DFT results

When Ca2ScTaO6 (space group P21/m) is calculated with r²SCAN, the average Bader volume per Ca atom is 11.6 Å^3, the average Bader volume per Sc atom is 8.2 Å^3, the average Bader volume per Ta atom is 8.9 Å^3 and the average Bader volume per O atom is 13.6 Å^3.

We ran r2SCAN+rVV10 on rhombohedral Rb2Na2BaBi2 (space group R-3m, No. 166) and found that its average Bader volume per Rb atom is 34.0 Å^3, its average Bader volume per Na atom is 11.9 Å^3, its average Bader volume per Ba atom is 32.6 Å^3 and its average Bader volume per Bi atom is 71.7 Å^3.

When orthorhombic LaCo5 (space group Imma, No. 74) is calculated with r²SCAN, the average Bader volume per La atom is 19.6 Å^3 and the average Bader volume per Co atom is 13.7 Å^3.

We ran r²SCAN on monoclinic La6PdAu2C (space group P2_1/c, No. 14) and found that its average Bader volume per La atom is 27.0 Å^3, its average Bader volume per Pd atom is 31.4 Å^3, its average Bader volume per Au atom is 39.6 Å^3 and its average Bader volume per C atom is 18.9 Å^3.

We ran r²SCAN on Ca2Mg2Cu (space group Cmc21) and found that its average Bader volume per Ca atom is 17.4 Å^3, its average Bader volume per Mg atom is 24.8 Å^3 and its average Bader volume per Cu atom is 45.7 Å^3.

We ran r2SCAN+rVV10 on monoclinic RhAuBi3 (space group P2_1/c, No. 14) and found that its average Bader volume per Rh atom is 20.1 Å^3, its average Bader volume per Au atom is 24.6 Å^3 and its average Bader volume per Bi atom is 27.7 Å^3.

We ran r2SCAN+rVV10 on tetragonal CeAuBi2 (space group P4/nmm, No. 129) and found that its average Bader volume per Ce atom is 21.9 Å^3, its average Bader volume per Au atom is 23.5 Å^3 and its average Bader volume per Bi atom is 31.1 Å^3.

When orthorhombic SrCaZnP2 (space group Cmc2_1, No. 36) is calculated with r²SCAN, the average Bader volume per Sr atom is 19.4 Å^3, the average Bader volume per Ca atom is 15.0 Å^3, the average Bader volume per Zn atom is 16.7 Å^3 and the average Bader volume per P atom is 35.7 Å^3.

We ran r²SCAN on CaLaPtZn (space group Amm2) and found that its average Bader volume per Ca atom is 15.4 Å^3, its average Bader volume per La atom is 24.6 Å^3, its average Bader volume per Pt atom is 33.6 Å^3 and its average Bader volume per Zn atom is 27.8 Å^3.

When C6H9N5Pd (space group P-1) is calculated with r2SCAN+rVV10, the average Bader volume per Pd atom is 17.4 Å^3, the average Bader volume per C atom is 8.8 Å^3, the average Bader volume per N atom is 16.6 Å^3 and the average Bader volume per H atom is 5.1 Å^3.

When cubic NpIn3 (space group Pm-3m, No. 221) is calculated with r²SCAN, the average Bader volume per Np atom is 23.7 Å^3 and the average Bader volume per In atom is 25.4 Å^3.

When hexagonal LaPd4Zn6 (space group P-6m2, No. 187) is calculated with r²SCAN, the average Bader volume per La atom is 22.0 Å^3, the average Bader volume per Pd atom is 19.9 Å^3 and the average Bader volume per Zn atom is 13.9 Å^3.